Computed values

Compound & Symmetry & Functional & Remark & Alloy formation enthalpy from the C2/c parent compounds Al2Ge2O7 and Ga2Ge2O7 [meV/atom] \\
\hline
triclinic AlGa3Ge4O14 & P1, no. 1 & PBEsol0 & doubtful: it includes the strain energy of another functional's geometry & 1.142 \\